Calculated properties

Calculations on Mg$_2$CaSi$_2$ (space group No. 123) with DFT-PBEsol yield a smallest principal value of the phonon-limited resistivity tensor at room temperature of 10.81 micro-ohm cm, a ρ$_{max}$/ρ$_{min}$ over crystal directions of 1.08, a ρ$_{ph}$(77 K) from Ziman's resistivity formula of 1.23 micro-ohm cm, a phonon-limited temperature coefficient of resistivity α (300 K) of 0.39 % per K, a Drude scattering time τ at room temperature of 18.3 fs and a PBEsol plasma energy of 4.91 eV. With DFT-PBEsol, we obtain for Ti$_3$B$_2$C$_2$ (space group No. 166) a smallest principal value of the phonon-limited resistivity tensor at room temperature of 7.65 micro-ohm cm, a ρ$_{max}$/ρ$_{min}$ over crystal directions of 1.07 and a line resistivity at 8 nm linewidth and 300 K (square cross-section) of 40.2 micro-ohm cm. Calculations on LaPd2Al3 (space group P6/mmm) with DFT-r2SCAN yield a smallest principal value of the phonon-limited resistivity tensor at room temperature of 14.36 micro-ohm cm. With DFT-PBEsol, we obtain for LaIrC (space group P42/mmc) a smallest principal value of the phonon-limited resistivity tensor at room temperature of 9.86 micro-ohm cm, a ρ$_{max}$/ρ$_{min}$ over crystal directions of 3.52, a ρ$_{ph}$(77 K) from Ziman's resistivity formula of 2.55 micro-ohm cm, a phonon-limited temperature coefficient of resistivity α (300 K) of 0.38 % per K, a Drude scattering time τ at room temperature of 15.2 fs and a PBEsol plasma energy of 4.98 eV. Calculations on PdMg$_2$Ca (space group No. 63) with DFT-PBEsol yield a smallest principal value of the phonon-limited resistivity tensor at room temperature of 7.28 micro-ohm cm and a ρ$_{max}$/ρ$_{min}$ over crystal directions of 1.76. With DFT-r2SCAN, we obtain for Hg$_3$AuCaCs (space group No. 156) a smallest principal value of the phonon-limited resistivity tensor at room temperature of 36.35 micro-ohm cm, a ρ$_{max}$/ρ$_{min}$ over crystal directions of 5.43, a phonon-limited resistivity at 77 K from the Ziman formula (r2SCAN) of 11.94 micro-ohm cm, a phonon-limited (1/ρ)(dρ/dT) at room temperature from r2SCAN of 0.34 % per K, a Drude relaxation time at room temperature (r2SCAN) of 6.7 fs and an intraband plasma energy at the r2SCAN level of 3.82 eV. Calculations on Ni$_2$ZrSi$_2$ (space group No. 139) with DFT-PBEsol yield a smallest principal value of the phonon-limited resistivity tensor at room temperature of 8.51 micro-ohm cm, a ρ$_{max}$/ρ$_{min}$ over crystal directions of 1.79, a ρ$_{ph}$(77 K) from Ziman's resistivity formula of 1.55 micro-ohm cm, a phonon-limited temperature coefficient of resistivity α (300 K) of 0.38 % per K, a Drude scattering time τ at room temperature of 14.7 fs and a PBEsol plasma energy of 5.26 eV. Calculations on Ni$_2$YP$_2$ (space group No. 139) with DFT-PBEsol yield a smallest principal value of the phonon-limited resistivity tensor at room temperature of 12.22 micro-ohm cm, a ρ$_{max}$/ρ$_{min}$ over crystal directions of 1.52 and a line resistivity at 8 nm linewidth and 300 K (square cross-section) of 25.2 micro-ohm cm. Calculations on Ir$_2$BaP$_2$ (space group No. 139) with DFT-PBEsol yield a smallest principal value of the phonon-limited resistivity tensor at room temperature of 34.58 micro-ohm cm, a ρ$_{max}$/ρ$_{min}$ over crystal directions of 1.05, a ρ$_{ph}$(77 K) from Ziman's resistivity formula of 5.95 micro-ohm cm, a phonon-limited temperature coefficient of resistivity α (300 K) of 0.37 % per K, a Drude scattering time τ at room temperature of 7.2 fs and a PBEsol plasma energy of 4.36 eV. Calculations on Sc4SnCN2 (space group P3m1) with DFT-PBEsol yield a smallest principal value of the phonon-limited resistivity tensor at room temperature of 19.86 micro-ohm cm, a ρ$_{max}$/ρ$_{min}$ over crystal directions of 32.97 and a line resistivity at 8 nm linewidth and 300 K (square cross-section) of 30.8 micro-ohm cm. With DFT-PBEsol, we obtain for PbThSe (space group P4/nmm) a smallest principal value of the phonon-limited resistivity tensor at room temperature of 7.79 micro-ohm cm, a ρ$_{max}$/ρ$_{min}$ over crystal directions of 16.83, a ρ$_{ph}$(77 K) from Ziman's resistivity formula of 2.28 micro-ohm cm, a phonon-limited temperature coefficient of resistivity α (300 K) of 0.35 % per K, a Drude scattering time τ at room temperature of 20.2 fs and a PBEsol plasma energy of 4.63 eV. Calculations on Zn$_2$PtNi (space group No. 139) with DFT-PBEsol yield a smallest principal value of the phonon-limited resistivity tensor at room temperature of 2.59 micro-ohm cm, a ρ$_{max}$/ρ$_{min}$ over crystal directions of 1.90, a ρ$_{ph}$(77 K) from Ziman's resistivity formula of 0.65 micro-ohm cm, a phonon-limited temperature coefficient of resistivity α (300 K) of 0.36 % per K, a Drude scattering time τ at room temperature of 29.2 fs and a PBEsol plasma energy of 6.66 eV. With DFT-r2SCAN, we obtain for La2OsN4 (space group I4/mmm) a smallest principal value of the phonon-limited resistivity tensor at room temperature of 25.31 micro-ohm cm. With DFT-r2SCAN, we obtain for MgLi$_9$B$_9$ (space group No. 187) a smallest principal value of the phonon-limited resistivity tensor at room temperature of 4.48 micro-ohm cm, a ρ$_{max}$/ρ$_{min}$ over crystal directions of 10.36, a phonon-limited resistivity at 77 K from the Ziman formula (r2SCAN) of 1.19 micro-ohm cm, a phonon-limited (1/ρ)(dρ/dT) at room temperature from r2SCAN of 0.423 % per K, a Drude relaxation time at room temperature (r2SCAN) of 17.0 fs and an intraband plasma energy at the r2SCAN level of 5.05 eV. With DFT-PBEsol, we obtain for InPd$_4$NaSi (space group No. 123) a smallest principal value of the phonon-limited resistivity tensor at room temperature of 4.15 micro-ohm cm, a ρ$_{max}$/ρ$_{min}$ over crystal directions of 2.17, a ρ$_{ph}$(77 K) from Ziman's resistivity formula of 1.17 micro-ohm cm, a phonon-limited temperature coefficient of resistivity α (300 K) of 0.36 % per K, a Drude scattering time τ at room temperature of 23.7 fs and a PBEsol plasma energy of 5.65 eV. Calculations on CuZr$_6$Te$_2$ (space group No. 189) with DFT-PBEsol yield a smallest principal value of the phonon-limited resistivity tensor at room temperature of 24.18 micro-ohm cm, a ρ$_{max}$/ρ$_{min}$ over crystal directions of 8.44, a ρ$_{ph}$(77 K) from Ziman's resistivity formula of 8.93 micro-ohm cm, a phonon-limited temperature coefficient of resistivity α (300 K) of 0.36 % per K, a Drude scattering time τ at room temperature of 17.2 fs and a PBEsol plasma energy of 2.20 eV.